Simulation summary

gaseous CF2CFCF2, name: pentafluoroallyl radical; binary-encounter-Bethe (BEB) theory on Hartree-Fock orbitals with an ωB97M-V threshold; peak total electron-impact ionization cross section: 8.97 Å²
interstitial hydrogen in amorphous indium gallium zinc oxide (In:Ga:Zn = 2:1:3), 162-atom supercell, sample 3; HISS + transition-state theory with r2SCAN prefactors (remark: a learned potential made the glass; the activation energy is too high, to judge by measurements); activation energy of the defect's diffusivity (charge +1, 100 to 400 °C): 1.39 eV; log10 of the diffusivity's Arrhenius prefactor in cm²/s (charge +1, 100 to 400 °C): -1.2
a-InGaZnO4 obtained at a quenching rate of 270 K ps⁻¹, O atom (bonded to 1 In and 2 Ga; 3.98 Å from the defect) at interstitial H (charge -1; as a hydroxyl; nearest metals Zn at 2.1 Å, Ga at 2.3 Å, Ga at 2.5 Å, In at 2.9 Å and In at 3.2 Å); r2SCAN meta-GGA (remark: such values missed their lab check; a learned potential made the glass; metals trap two of the electrons, and in HSE06 such forms are almost never as stable as charge +1; includes a lasting rearrangement of the glass; the sign means little, as η is near 1); quadrupole coupling C_Q of ¹⁷O: -4.11 MHz; field-gradient asymmetry η: 0.92
interstitial oxygen in amorphous indium gallium zinc oxide (In:Ga:Zn = 3:2:1), at a site where it rests at charge 0 as a peroxide ion, with O bonded to Ga at 1.93 Å, In at 2.28 Å, and O bonded to In at 2.25 Å; DD-PBE0 (remark: a learned potential made the glass; not checked against measurements, and a related check on crystals missed; one site in one model; includes a lasting rearrangement of the glass); transition level below conduction band (0/-2): 1.12 eV; transition level above valence band (0/-2): 2.24 eV
perovskite (SrTiO3)_4 containing 3 substitutional Ba at Sr positions, lowest arrangement found, (110) film at 0% biaxial strain, space group Pm, pseudocubic axes a ≤ b; r2SCAN+rVV10 (remark: this method missed its lab check; for one orientation of the dopants; the cell is polar, so this may be a frozen ferroelectric's response; r2SCAN+rVV10 missed a lab check of how strain shifts anatase's soft mode; omits the quantum motion that keeps real SrTiO3 non-polar); soft-mode frequency along a: 167 cm-1; soft-mode frequency along b: 167 cm-1; soft-mode frequency along c: 169 cm-1; soft-mode share of the ionic permittivity along a: 0.22; soft-mode share of the ionic permittivity along b: 0.22; soft-mode share of the ionic permittivity along c: 0.29
bare W(110), reaction HfCp(NMe2)3 → C11H22HfN3* + H* (by C-H scission; HfCp(NMe2)3 = (cyclopentadienyl)tris(dimethylamido)hafnium) at a full inhibitor layer of diethyl sulfide (bound by Et2S → C2H5S* + C2H5*; 2.7 per nm²), less one molecule per cell,, 1.48 nm² cell; rev-vdW-DF2//r2SCAN+rVV10 (remark: not checked against measurements; the inhibitors move aside, over an unknown barrier); reaction energy (from the separated reactants to the adsorbed products): -1.18 eV
nitrogen incorporated in place of oxygen in an amorphous Ga-Zn-O network (Ga-to-Zn ratio of 1 to 2), at an O site with original Zn–O bond lengths of 1.95, 1.97, 2.00 and 2.02 Å; HSE06 (relaxed in HSE06) (remark: a learned potential made the glass; not checked against measurements, and a related check on crystals missed; one site in one model); reaction energy of filling the O vacancy (negative if favourable) (from ½N2, charge 0 when empty and -1 when filled, Fermi level at the conduction band minimum): -0.02 eV; reaction energy of filling the O vacancy (negative if favourable) (from ½N2, charge +2 when empty and -1 when filled, Fermi level at the conduction band minimum): -0.54 eV
C54 TiSi2(001) / 3 atomic planes of Ta-terminated rock-salt TaN(111) / bcc Mo(110) junction, bottom/middle/top, coincidence cell of 6:14:16 surface cells, strained by ≤ 2.5%, close-packed rows at 18° (middle vs bottom) and 0° (top vs middle), c > b > a; r2SCAN meta-GGA (remark: an idealized interface); interlayer spacing (between the TaN and the upper Mo): 2.31 Å; shortest N-Mo distance (between the TaN and the upper Mo): 3.64 Å; shortest Ta-Mo distance (between the TaN and the upper Mo): 2.72 Å